Simulation summary

[r²SCAN+rVV10] T-phase (P4mm) BaTiO₃ (001) layer between two grounded Cr (001) contacts, 16 cation planes thick, ending in TiO2 below and BaO above, bcc Cr strained to fit the film, single domain, polarized away from the top interface, reached by spontaneous reversal from the opposite polarity, at the interface that the polarization points away from (remark: not checked against measurements): density of atomic contacts across the interface between film-side O and electrode-side Cr = 6.4 per nm², d_min(O_film–Cr_electrode) = 1.75 Å, mean interfacial bond length between film O and electrode Cr = 1.75 Å, density of atomic contacts across the interface between film-side Ba and electrode-side Cr = 31.8 per nm², d_min(Ba_film–Cr_electrode) = 2.76 Å, mean interfacial bond length between film Ba and electrode Cr = 3.49 Å